Simulation summary

According to r2SCAN, Cu substituting for Pt (4-fold site) in Sr2MnPt3Si4 (C222) (1 in 9) has a substitutional energy of 1.65 eV.
At the r²SCAN+rVV10 level, an As substitutional on Mg (4-fold site) in low-pressure Mg₃BN₃ (substituted fraction x = 1/18) shows a substitutional energy of 5.29 eV.
At the HSE06 level, C substituting for N in Ca4Sn2N (I41/amd) (1 in 4) shows a substitutional energy of 3.00 eV.
At the SevenNet-l3i5 (machine-learned potential) level, an Ag substitutional on Pd in orthorhombic Ca₂PtPdSn₄ (Amm2) (substituted fraction x = 1/4) (remark: doubtful: it relaxed to a cell whose proportions differ from the given one's by over 8%) shows a substitutional energy of 1.18 eV.
According to rVV10, a Se substitutional on P (3-fold site) in trigonal RhNiP (P31m) (substituted fraction x = 1/9) (remark: doubtful: it includes the strain energy of another functional's geometry) has a substitutional energy of 1.41 eV.
At the PET-OMat-S+D3(BJ) (machine-learned potential) level, a substitutional In atom in trigonal Te (P3₁21) (substituted fraction x = 1/27) shows a substitutional energy of -0.25 eV.
At the SevenNet-0 (machine-learned potential) level, a P substitutional on Cd in stannite Cu₂CdSnTe₄ (substituted fraction x = 1/4) shows a substitutional energy of 1.66 eV.
According to PBEsol, a Li substitutional on Pd in tetragonal Pt₅Pd (P4/mmm) (substituted fraction x = 1/4) has a substitutional energy of -1.19 eV.